{"compound": "Rb₃AuI₂", "space_group": "Immm", "method": "PET-OMAD-S (machine-learned potential)", "energy of formation [eV per atom]": -1.1}
{"compound": "Be₄IrGa", "space_group": "F-43m", "method": "MS0", "energy of formation [eV per atom]": -0.5}
{"compound": "Ti₄ZrMo₃C₄", "space_group": "R3m", "method": "PET-MAD-S 1.6 (machine-learned potential)", "energy of formation [eV per atom]": -0.6}
{"compound": "ordered TaW₀.₅Mo₀.₅", "space_group": "P4mm", "method": "PET-MAD-S 1.6 (machine-learned potential)", "energy of formation [eV per atom]": -0.1}
{"compound": "SnSi₆C", "space_group": "P3m1", "method": "LDA", "energy of formation [eV per atom]": 0.4}
{"compound": "ordered AgTlS₁.₅Se₀.₅", "space_group": "C2", "method": "PET-MAD-S 1.6 (machine-learned potential)", "energy of formation [eV per atom]": -0.3}
{"compound": "Ag₂SnTe₃", "space_group": "Cmc2₁", "method": "r2SCAN", "energy of formation [eV per atom]": -0.2}
{"compound": "RbOsF₆", "space_group": "R-3m", "method": "vdW-DF-C09", "energy of formation [eV per atom]": -2.3}
{"compound": "YScAg₂S₄", "space_group": "Cmm2", "method": "HSE06", "energy of formation [eV per atom]": -1.5}
{"compound": "Fe₂Ni₃Au", "space_group": "P4/mmm", "method": "r2SCAN", "remark": "doubtful: it relaxed to a cell whose proportions differ from the given one's by over 8%", "energy of formation [eV per atom]": 0.0}
{"compound": "ZrAuBr₆", "space_group": "P-1", "method": "r2SCAN+rVV10+SOC", "energy of formation [eV per atom]": -1.2}
{"compound": "MgAg2GeSe4", "space_group": "I-4", "method": "PET-MAD-S 1.6 (machine-learned potential)", "energy of formation [eV per atom]": -0.5}
{"compound": "LaCo2Sn2B", "space_group": "P4/mmm", "method": "OFR2", "remark": "doubtful: it includes the strain energy of another functional's geometry", "energy of formation [eV per atom]": -0.3}
{"compound": "HfZr2Se3Te3", "space_group": "P3m1", "method": "r2SCAN+rVV10", "remark": "doubtful: it includes the strain energy of another functional's geometry", "energy of formation [eV per atom]": -1.3}
{"compound": "ordered Mg₀.₂₅Zn₁.₇₅Si", "space_group": "P-43m", "method": "LDA", "energy of formation [eV per atom]": 0.2}
{"compound": "PbTa₂O₆", "space_group": "C2/m", "method": "rVV10", "remark": "doubtful: it includes the strain energy of another functional's geometry", "energy of formation [eV per atom]": -2.7}
{"compound": "NaCaP", "space_group": "F-43m", "method": "PET-OMat-S (machine-learned potential)", "energy of formation [eV per atom]": -0.8}
{"compound": "Ag2In2TeSe3", "space_group": "C2", "method": "LDA", "energy of formation [eV per atom]": -0.3}
{"compound": "ordered Hf₀.₅Zr₂.₅As₄", "space_group": "I-4", "method": "r2SCAN", "energy of formation [eV per atom]": -1.1}
{"compound": "ScRhNiLi", "space_group": "F-43m", "method": "HSE06", "energy of formation [eV per atom]": -0.5}
{"compound": "NiAu₃In₈", "space_group": "Pm-3m", "method": "r2SCAN", "energy of formation [eV per atom]": -0.3}
{"compound": "TaAg₂In", "space_group": "P4mm", "method": "PET-OMAD-S (machine-learned potential)", "energy of formation [eV per atom]": 0.1}
{"compound": "ZnTiO3", "space_group": "Cmc21", "observed": "ZnTiO3 (R-3): formation enthalpy -309.1 kcal/mol (298 K)", "method": "vdW-DF2", "energy of formation [eV per atom]": -2.7}
{"compound": "BaSrPdAl", "space_group": "R3m", "method": "r2SCAN", "energy of formation [eV per atom]": -0.5}
{"compound": "Ag₂ZnSiSTe₃", "space_group": "Cm", "method": "r2SCAN", "energy of formation [eV per atom]": -0.3}
{"compound": "BaPtGa", "space_group": "P4/nmm", "method": "r2SCAN", "energy of formation [eV per atom]": -0.8}
{"compound": "La6P4TeSe", "space_group": "C2/m", "method": "PET-OMat-S (machine-learned potential)", "energy of formation [eV per atom]": -1.7}
{"compound": "MgZrIrAl", "space_group": "F-43m", "method": "PET-OMat-S (machine-learned potential)", "energy of formation [eV per atom]": -0.6}
{"compound": "Ba₉TeSe₂", "space_group": "C2/m", "method": "r2SCAN", "energy of formation [eV per atom]": -1.0}
{"compound": "WTi₄", "space_group": "C2/m", "method": "r2SCAN", "energy of formation [eV per atom]": 0.0}
{"compound": "RbAgCdTe₂", "space_group": "I-4m2", "method": "mBEEF", "energy of formation [eV per atom]": -0.7}
{"compound": "ordered Ga₂BiAs₀.₅Sb₀.₅", "space_group": "P3m1", "method": "r2SCAN", "energy of formation [eV per atom]": -0.1}